When Hf5TaSiC3 (P3m1) is calculated with DFT-r2SCAN, the cell volume per atom is 16 Å3/atom.
When alpha-hexalithium uranate is calculated with DFT-r2SCAN, the formation energy is -2.6 eV per atom.